{"formula": "amorphous InGaZnO4 quenched at 3 K/ps", "case": "O atom (bonded to 2 In and 2 Zn; 2.58 Å from the defect) at interstitial H (charge -1; as H on metal; nearest metals Zn at 1.6 Å, Zn at 1.9 Å, In at 2.5 Å, Zn at 2.7 Å and In at 2.8 Å)", "xc": "HSE06 on r²SCAN geometries", "remark": "such values missed their lab check; a learned potential made the glass; usually not the lowest form at this charge; includes a lasting rearrangement of the glass", "C_Q (e²qQ/h) of ¹⁷O [MHz]": -2.26}
{"formula": "α-quartz SiO2", "sg": "P3221", "case": "interstitial K, in the growth that favours it most, with chemical potentials relative to the elements of -1.09 eV for K", "xc": "r²SCAN with HSE06 band edges", "remark": "a lower state may be missing; not checked against measurements", "defect formation energy at the valence band maximum (q = +1) [eV]": -2.88, "defect formation energy E^f for a mid-gap Fermi level [eV]": 1.02}